Calculated properties

An O vacancy in CdCaO2 (I4_1/amd) was studied in the study of a defect in HSE06 (with r²SCAN's lattice and size correction), where its HSE06 donor ionization energy equals 0.56 eV and its HSE06 energy separation between the deepest anion vacancy level and the nearer band edge equals 0.88 eV.
Within the study of a defect in HSE06 (with r²SCAN+rVV10's lattice and size correction), a H interstitial defect in Be4ZnTe5 (I-4) is found to have a HSE06 donor ionization energy of 1.89 eV, an E_A − E_VBM of the defect (HSE06) of 0.87 eV, a deepest defect level from the nearest band edge (HSE06) of 0.87 eV and an E_f(H_i⁺, E_F = E_VBM) from HSE06 referenced to H2(g) of 1.46 eV.
An O vacancy in ThTi2O6 (thorium titanate) (P-31m) was studied in the study of a defect in HSE06 (with r²SCAN's lattice and size correction), where its HSE06 donor ionization energy equals 0.85 eV and its deepest defect level from the nearest band edge (HSE06) equals 0.85 eV.
A H interstitial defect in AlTe (aluminium monotelluride) (P6_3/mmc) was studied in the study of a defect in HSE06 (in r²SCAN+rVV10's lattice), where its HSE06 donor ionization energy equals 0.80 eV, its E_A − E_VBM of the defect (HSE06) equals 0.64 eV, its deepest defect level from the nearest band edge (HSE06) equals 0.64 eV and its E_f(H_i⁺, E_F = E_VBM) from HSE06 referenced to H2(g) equals 0.81 eV.
Within the study of a defect in HSE06 (with r²SCAN's lattice and size correction), an O vacancy in Ge7SiO16 (P2) is found to have a HSE06 donor ionization energy of 3.76 eV and a HSE06 energy separation between the deepest anion vacancy level and the nearer band edge of 1.98 eV.
Within the study of a defect in HSE06 (with r²SCAN+rVV10's lattice and size correction), a H interstitial defect in BeHgTe2 (P-42c) is found to have a HSE06 donor ionization energy of 0.79 eV, an E_A − E_VBM of the defect (HSE06) of 0.76 eV, a deepest defect level from the nearest band edge (HSE06) of 0.76 eV and an E_f(H_i⁺, E_F = E_VBM) from HSE06 referenced to H2(g) of 1.27 eV.
Within the study of a defect in HSE06 (with r²SCAN+rVV10's lattice and size correction), a S vacancy in In8SeS5Cl6 (Cm) is found to have a HSE06 donor ionization energy of 1.86 eV, an E_A − E_VBM of the defect (HSE06) of 2.29 eV and a depth of the deepest S vacancy level from the nearest band edge (HSE06) of 0.54 eV.
Within the study of a defect in HSE06 (with r²SCAN's lattice and size correction), interstitial H in Be2TeSe (R3m) is found to have a HSE06 donor ionization energy of 2.01 eV, an E_A − E_VBM of the defect (HSE06) of 0.53 eV, a deepest defect level from the nearest band edge (HSE06) of 0.53 eV and an E_f(H_i⁺, E_F = E_VBM) from HSE06 referenced to H2(g) of 1.70 eV.
Within the study of a defect in HSE06 (with r²SCAN+rVV10's lattice and size correction), a H interstitial defect in Mg3Te2I2 (P-3m1) is found to have a HSE06 donor ionization energy of 1.02 eV, an E_A − E_VBM of the defect (HSE06) of 1.49 eV, a deepest defect level from the nearest band edge (HSE06) of 1.02 eV and an E_f(H_i⁺, E_F = E_VBM) from HSE06 referenced to H2(g) of 1.03 eV.
Within the study of a defect in HSE06 (with r²SCAN+rVV10's lattice and size correction), a H interstitial defect in zinc-blende beryllium telluride is found to have a HSE06 donor ionization energy of 1.79 eV, an E_A − E_VBM of the defect (HSE06) of 0.88 eV, a deepest defect level from the nearest band edge (HSE06) of 0.88 eV and an E_f(H_i⁺, E_F = E_VBM) from HSE06 referenced to H2(g) of 1.55 eV.
A H interstitial defect in AlGa2InAs4 (I-42m) was studied in the study of a defect in HSE06 (with r²SCAN's lattice and size correction), where its HSE06 donor ionization energy equals 0.38 eV and its deepest defect level from the nearest band edge (HSE06) equals 0.38 eV.
Interstitial H in Na3Li3Sb2 (P3m1) was studied in the study of a defect in HSE06 (with r²SCAN+rVV10's lattice and size correction), where its HSE06 donor ionization energy equals 0.97 eV, its E_A − E_VBM of the defect (HSE06) equals 0.48 eV, its deepest defect level from the nearest band edge (HSE06) equals 0.48 eV and its E_f(H_i⁺, E_F = E_VBM) from HSE06 referenced to H2(g) equals 0.92 eV.
Within the study of a defect in HSE06 (with r²SCAN+rVV10's lattice and size correction), Zn on Ga's site in Mg2GaSbN4 (Pc) is found to have a HSE06 donor ionization energy of 2.86 eV, an E_A − E_VBM of the defect (HSE06) of 0.64 eV and a deepest defect level from the nearest band edge (HSE06) of 0.64 eV.
A P vacancy in SrBaSi2P4 (I-4) was studied in the study of a defect in HSE06 (with r²SCAN's lattice and size correction), where its HSE06 donor ionization energy equals 1.29 eV, its E_A − E_VBM of the defect (HSE06) equals 0.61 eV and its deepest defect level from the nearest band edge (HSE06) equals 0.61 eV.
A H interstitial defect in Be2PoTe (P3m1) was studied in the study of a defect in HSE06 (with r²SCAN+rVV10's lattice and size correction), where its HSE06 donor ionization energy equals 2.21 eV, its E_A − E_VBM of the defect (HSE06) equals 0.34 eV, its deepest defect level from the nearest band edge (HSE06) equals 0.34 eV and its E_f(H_i⁺, E_F = E_VBM) from HSE06 referenced to H2(g) equals 1.82 eV.
Within the study of a defect in HSE06 (with r²SCAN+rVV10's lattice and size correction), a S vacancy in CdCuLiSiSe2S2 (C2) is found to have a HSE06 donor ionization energy of 2.35 eV, an E_A − E_VBM of the defect (HSE06) of 2.34 eV and a HSE06 energy separation between the deepest anion vacancy level and the nearer band edge of 0.48 eV.
Interstitial H in Cu2MgSiTe4 (I-42m) was studied in the study of a defect in HSE06 (with r²SCAN+rVV10's lattice and size correction), where its HSE06 donor ionization energy equals 1.11 eV, its E_A − E_VBM of the defect (HSE06) equals 0.54 eV, its deepest defect level from the nearest band edge (HSE06) equals 0.54 eV and its E_f(H_i⁺, E_F = E_VBM) from HSE06 referenced to H2(g) equals 1.38 eV.
A Se vacancy in MgGa2Se4 (magnesium gallium selenide) (Pnnm) was studied in the study of a defect in HSE06 (with r²SCAN+rVV10's lattice and size correction), where its HSE06 donor ionization energy equals 1.51 eV and its HSE06 energy separation between the deepest anion vacancy level and the nearer band edge equals 0.80 eV.
Ca on Na's site in Na2W2O7 (Cmce) was studied in the study of a defect in HSE06 (on r²SCAN's structures), where its HSE06 donor ionization energy equals 0.69 eV and its deepest defect level from the nearest band edge (HSE06) equals 0.69 eV.
Within the study of a defect in HSE06 (with r²SCAN's lattice and size correction), interstitial H in delafossite CuAlO2 (R-3m) is found to have a HSE06 donor ionization energy of 2.73 eV, an E_A − E_VBM of the defect (HSE06) of 2.26 eV, a deepest defect level from the nearest band edge (HSE06) of 1.24 eV and an E_f(H_i⁺, E_F = E_VBM) from HSE06 referenced to H2(g) of 1.31 eV.
A H interstitial defect in Ge2P2Se6 (R-3) was studied in the study of a defect in HSE06 (with r²SCAN+rVV10's lattice and size correction), where its HSE06 donor ionization energy equals 1.11 eV, its E_A − E_VBM of the defect (HSE06) equals 0.48 eV, its deepest defect level from the nearest band edge (HSE06) equals 0.48 eV and its E_f(H_i⁺, E_F = E_VBM) from HSE06 referenced to H2(g) equals 0.92 eV.
A H interstitial defect in GeSi2C3 (Cmc2_1) was studied in the study of a defect in HSE06 (with r²SCAN+rVV10's lattice and size correction), where its HSE06 donor ionization energy equals 1.52 eV, its E_A − E_VBM of the defect (HSE06) equals 1.72 eV, its deepest defect level from the nearest band edge (HSE06) equals 1.52 eV and its E_f(H_i⁺, E_F = E_VBM) from HSE06 referenced to H2(g) equals 1.47 eV.
Within the study of a defect in HSE06 (with r²SCAN+rVV10's lattice and size correction), a H interstitial defect in Hg2Cu3I7 (C222_1) is found to have a HSE06 donor ionization energy of 0.85 eV, an E_A − E_VBM of the defect (HSE06) of 0.85 eV, a deepest defect level from the nearest band edge (HSE06) of 0.85 eV and an E_f(H_i⁺, E_F = E_VBM) from HSE06 referenced to H2(g) of 1.28 eV.
A H interstitial defect in Cu2ZnSiSe4 (copper zinc silicon selenide) (I-4) was studied in the study of a defect in HSE06 (with r²SCAN's lattice and size correction), where its HSE06 donor ionization energy equals 1.12 eV, its E_A − E_VBM of the defect (HSE06) equals 0.95 eV, its deepest defect level from the nearest band edge (HSE06) equals 0.95 eV and its E_f(H_i⁺, E_F = E_VBM) from HSE06 referenced to H2(g) equals 1.14 eV.